fluorinated (111) facet of bixbyite In2O3 carrying 3.4 F per square nanometre, reaction In* + F* + C2H6(g) → In(C2H5)* + HF(g) at a top In atom (originally bonded to 3 O and 3 F), 1.78 nm² cell
functional: HSE06-D3(BJ)//r²SCAN+rVV10
remark: not checked against measurements; a state may be metastable
energy of reaction for ligand uptake: 1.85 eV

gaseous ZnEt(NMe2)⁺, doublet, cation of: (dimethylamido)(ethyl)zinc
functional: ωB97X-D3(BJ)
remark: a structure keeps a stray imaginary mode
E_ZPE: 3.963 eV

L21 ScNi2Sn, r2SCAN structure
functional: PBEsol + Boltzmann transport with a constant mean free path
remark: the same calculation in r2SCAN missed its lab check
normal Hall coefficient at 295 K (low field, negative for n-type conduction): 1.20 ×10⁻¹⁰ m³/C

gaseous NiCl(AsH3), name: (arsine)chloronickel
functional: ωB97M-V//ωB97X-D3(BJ)
remark: not checked against measurements
adiabatic electron affinity (rearranged anion): 1.64 eV

NH3-assisted SiF3-N(SiH3)2 + H2O reaction (aqueous Si–N cleavage, silicon nitride cluster model), 3 further explicit waters, etchant at 1 mol/L, associative path
functional: PBE0-D3(BJ)/SMD//B3LYP-D4
remark: this method missed its lab check
Gibbs free energy of the product complex relative to the separated reactants at 25 °C: -60.6 kJ/mol

P42/mnm phase of SnO2 containing 1.1×10²¹ chlorine atoms per cm³ in place of 2.08% of its oxygen atoms, periodic array of neutral dopants, at the undoped r2SCAN lattice, site symmetry mm2, no spin-orbit coupling
functional: HSE06 on r²SCAN geometries
remark: not checked against measurements; another form is close in energy, and other methods may prefer it
impurity scattering potential for electrons (rms matrix element times cell volume) at q = 0.65 Å⁻¹ and 1.50 eV from the conduction band edge: 53 eV Å³

InGaZnO4 in the amorphous phase, Zn atom (bonded to 4 O; 3.40 Å from the defect) at interstitial H (charge -1; as H on metal; nearest metals Ga at 1.6 Å, Ga at 2.1 Å, Zn at 3.3 Å, In at 3.3 Å and Ga at 3.3 Å)
functional: LAK on r²SCAN geometries
remark: such values missed their lab check; a learned potential made the glass; usually not the lowest form at this charge
QCC C_Q for Zn-67: 29.8 MHz

clean TiN(100), MoCl5 adsorbed on a full inhibitor layer of thiophene (bound by thiophene → C4H3S* + ½ H2; 3.9 per nm²), less one molecule per cell,, 1.78 nm² cell, gas at 10 Pa
functional: transition-state theory on rev-vdW-DF2//r²SCAN+rVV10
remark: not checked against measurements; its electronic state is in doubt; with estimated vibrations
log10 θeq of the intact molecule at 400 °C, neglecting reactions: 0.0